| compound | case | method | remark | result |
|---|---|---|---|---|
| otherwise H-covered 4H-SiC(000-1) with bilayer steps | band of the antisymmetric Si-H stretch of SiH3 bonded to Si (one mode per cell) at the reacting site after the step SiH4(g) → SiH3* + H* (at an atom of a step's edge and the lower terrace's nearest (bare Si and bare C); with very narrow terraces), cell covering 2.6 square nanometres | PBEsol | not checked against measurements; the product may have lower forms | out-of-plane IR intensity per cell 0.0 km/mol |
| the reaction Mo(CH2CHCHCH2)3(g) + 12 H2O(g) → Mo(s) + 12 CO(g) + 21 H2(g) | - | optB88-vdW//rev-vdW-DF2 | this method missed its lab check, putting depositions too far uphill | ΔE_el for the reaction 17.80 eV; reaction free energy ΔG(T = 200 °C, p_i = 1 bar for each gas) 0.74 eV; reaction free energy ΔG(T = 300 °C, p_i = 1 bar for each gas) -1.90 eV; reaction free energy ΔG(T = 400 °C, p_i = 1 bar for each gas) -4.58 eV |
| MeOH adsorbed on hydroxylated monoclinic HfO2(001), with 7.6 bridging OH per nm² | molecular adsorption, coverage 0.95 nm⁻² | rev-vdW-DF2//r2SCAN+rVV10 | not checked against measurements | E_ad (negative values indicate attraction to the surface) -0.99 eV |
| electron-impact ion-pair formation from gas-phase SeH(CF3) producing SeH⁻ and CF3⁺ | - | PBE0-D3(BJ)//ωB97X-D3(BJ) | not checked against measurements | thermochemical threshold at 0 K 9.63 eV |
| the gas-phase reaction Fe(dmbd)(CO)3 → Fe(CO)3 + dmbd | dmbd: 2,3-dimethylbutadiene | CCSD(T)//PBE0-D3(BJ) | not checked against measurements; a large T1 diagnostic | BDE_298 326.9 kJ mol⁻¹ |
| gaseous OsS⁺ | sextet, cation of: osmium monosulfide | B2GP-PLYP-D3(BJ)//ωB97X-D3(BJ) | the doublet is spin-contaminated, so the true gap may differ much; a ground state's spin is unsure | ΔE_el(S = 5/2 → S = 1/2) 0.81 eV |
| dissociation of Ru(acac)(CO)* into Ru(CO)* and acac* on the Ru(10-11) surface | acac: acetylacetonate | harmonic transition-state theory on RPBE//rev-vdW-DF2 | the barrier may be too low, as DFT didn't follow the whole path | lg(k_fwd/s⁻¹) at 200 °C 5.1; lg(k_fwd/s⁻¹) at 300 °C 6.5; lg(k_fwd/s⁻¹) at 400 °C 7.5; log10 of the site-normalized backward rate constant in s⁻¹ at unit coverages, 300 °C 6.7 |
| (100)-oriented Si0.5Ge0.5 (2×1 surface reconstruction, termination of 1 Cl/dimer atom) | one impact of a neutral 50 eV Ar atom, incident along the normal, aimed at a point 0.1 Å from the middle of the widest gap between the top atoms, on a line that passes 1.85 Å from Ge 1.2 Å below the top and 0.23 Å from Ge 2.5 Å below the top, slab at 0 K, depths below the host's highest atom, negative above it | r2SCAN molecular dynamics | one trajectory, not a mean | nearest-neighbor distance of the projectile at t = 26.1 fs 2.66 Å; nearest-neighbor distance of the projectile at t = 30.4 fs 2.27 Å; nearest-neighbor distance of the projectile at t = 41.2 fs 1.35 Å; nearest-neighbor distance of the projectile at t = 88.1 fs 3.04 Å; nearest-neighbor distance of the projectile at t = 156.6 fs 3.22 Å; nearest-neighbor distance of the projectile at t = 201.6 fs 4.11 Å |